1. dried a-SiO2 slab with a free OH coverage of 1.4 nm⁻² and strained Si exposed at the surface, C atom (in C5H7O2; bonded to H and 2 C) of reacted acetylacetone (enol) (split into C5H7O2 (on Si) and H (on O)), surface concentration Γ = 0.69 nm⁻²: PBEsol ΔSCF on r²SCAN+rVV10 geometries (remark: its lab check passed, but had no case like this; one small patch, and a learned potential made the glass; the surface is metastable, as it has a lower form; other products may be lower) C 1s core-electron binding energy (CEBE) from the adsorbate-free substrate's vacuum level on a scale anchored to one measured line 290.97 eV